diffusion of Re along the (11-22)[1-100] symmetric tilt GB in hcp Ru
functional: DFT-r2SCAN
remark: this method missed its lab check
energy change on segregation from the lowest-energy site in bulk Ru (negative if energetically favourable): -0.05 eV